Computed values

otherwise H-terminated Si(110), band of the Ge-H stretch of GeH bonded to two Ge (one mode per cell) at the reacting site after the step GeH3* → GeH* + H2(g) (at two bonded surface atoms (Ge-GeH3 and Ge-H)), 1.3 nm² surface cell; rev-vdW-DF2 (remark: not checked against measurements; the product may have lower forms); IR intensity per cell from the dynamic dipole normal to the surface: 1.4 km/mol
gaseous BCl(NMe2)⁺, singlet, cation of: chloro(dimethylamido)boron; ωB97X-D3(BJ); ZPVE: 2.412 eV
isolated neutral Y–Ag atom pair, state: lowest found, energy reference: free atoms; scalar-relativistic MP2 (remark: not checked against measurements; less sure, as one determinant describes the pair poorly); interaction energy at a separation of 1.4 Å: 34.06 eV
adsorbed layer of CH on Si-terminated CoSi2(111), supercell area of 1.12 nm²; r2SCAN+rVV10//rev-vdW-DF2 (remark: not checked against measurements; the surface itself rearranges); mean formation energy per adsorbate at 8.1 per nm², against CH4(g) and H2(g): 1.63 eV; mean formation energy per adsorbate at 9.9 per nm², against CH4(g) and H2(g): 1.65 eV; mean formation energy per adsorbate at 10.8 per nm², against CH4(g) and H2(g): 1.68 eV
dissociation step O2(ad) → 2 O(ad) on tetragonal MoSi2(112) with Si termination and 12.1 × 10¹⁴ preadsorbed O atoms per cm², supercell area of 1.24 nm²; optB88-vdW//rev-vdW-DF2 (remark: the same calculation in rev-vdW-DF2 missed its lab check on clean surfaces' barriers; the surface itself rearranges; the layer rearranges into a higher form than its reference, and a lower one may exist; the layer has a lower arrangement that the search missed; may include a further rebuilding of the surface; the path may rise further; only an estimate, as no saddle converged); reverse barrier referenced to the products adsorbed separately: 3.97 eV
interstitial O near the interface of SiO2 on Si(110), 0.7 Å into the Si from interface 1, bonded to 2 Si at charge 0; DFT-r2SCAN (remark: one site in one model; shallow levels aren't counted); q for all EF within the Si band gap: 0.00 e
amorphous InGaZnO4 with a low mass density of 5.53 g cm⁻³, Ga atom (bonded to 5 O; 3.36 Å from the defect) at interstitial H (charge -1; as H on metal; nearest metals Zn at 1.6 Å, Zn at 2.0 Å, Zn at 2.6 Å, Ga at 3.1 Å and Ga at 3.2 Å); DFT-r2SCAN (remark: not checked against measurements; a learned potential made the glass; usually not the lowest form at this charge; without the cell's charged background, about 0.2 eV higher per unit of positive charge; with the core hole its sign may differ); initial-state ΔBE(Ga 1s) vs. the Ga mean in the defect-free film: -0.25 eV; initial-state Ga 1s core-level binding energy shift relative to the same atom in the defect-free structure: -0.08 eV
Al(Me-amd)(CH3)2 adsorbed on Ru(0001), Me-amd: N,N'-dimethylacetamidinate; r2SCAN+rVV10//rev-vdW-DF2 (remark: the same calculation in rev-vdW-DF2 missed its lab check on binding energies; a bond is so stretched that an adsorbate may be little more than its pieces; some starts fell apart, so it may be short-lived); G_ads (harmonic), 10 Pa, 200 °C: -1.46 eV; G_ads (harmonic), 10 Pa, 300 °C: -1.10 eV; G_ads (harmonic), 10 Pa, 400 °C: -0.74 eV
molybdenum phosphide in No. 187, unsupported (0001) film with a thickness of 0.8 nm, made, 5 atomic layers thick, Mo-terminated top and bottom, top side covered with 5.5 ordered F adatoms per nm²; DFT-r2SCAN; adsorbate height h_F measured from the film's topmost atom: 1.45 Å; d_min(F_ads–Mo): 2.23 Å
a-Al2O3 with an OH site density of 7.2 sites/nm², reaction Mo(CO)6 → Mo(CO)5* + CO at a full inhibitor layer of butylamine (bound by BuNH2 + OH* → C4H10N* + H2O; 3.6 per nm²), 10 Pa gas pressure, 1.11 nm² cell; transition-state theory on r2SCAN+rVV10 (remark: not checked against measurements; an unconfirmed saddle; one patch of a glass that a learned potential made; the separated products may be too high; the slab has a lower form; with estimated vibrations); base-10 logarithm of the per-site net rate in s⁻¹ at 150 °C, assuming no competing reactions: -11.5; base-10 logarithm of the per-site net rate in s⁻¹ at 250 °C, assuming no competing reactions: -9.5; base-10 logarithm of the per-site net rate in s⁻¹ at 350 °C, assuming no competing reactions: -8.2
beta-gallium oxide in No. 12, Li in an interstitial position (Li_i), q = +1, without scattering by free carriers, defect density 1e20 cm^-3, b < c < a setting; HSE06 (partly with r2SCAN force constants) + T-matrix and Boltzmann transport (remark: the same calculation in r2SCAN missed its lab check on dopants that give free carriers; the defect's scattering is probably a little low); a-axis phonon thermal conductivity at room temperature: 11.1 W m⁻¹ K⁻¹; lattice thermal conductivity along the b axis at room temperature: 17.5 W m⁻¹ K⁻¹; lattice thermal conductivity κL along c* at room temperature: 14.9 W m⁻¹ K⁻¹
fcc Cu Σ5 (310)[001] symmetric tilt grain boundary with Co segregant, dopant on Cu site, 2.47 dopant atoms/nm²; DFT (LDA); Co dopant magnetic moment: 1.51 Bohr magnetons